Computed values

| formula | symmetry | functional | result |
|---|---|---|---|
| Cl4 O1 Sb1 | P1, no. 1 | r2SCAN+D3 | cell volume per atom 25.6 Å3/atom |
| Li3 Rh1 Si1 | R-3m, no. 166 | r2SCAN+rVV10 | ρ_calc 3.78 g/cc; decomposition energy ΔEd (compound minus competing phases) 35 meV per atom; energy of cohesion 3.53 eV per atom; density of states at the Fermi energy 0.36 per eV per atom |
| Cl6 Mo1 V1 | Fdd2, no. 43 | r2SCAN+U+rVV10 | cell volume per atom 23.9 Å3/atom |
| Cu2AlBS4 | I-4 | r2SCAN | E_form -0.70 eV per atom |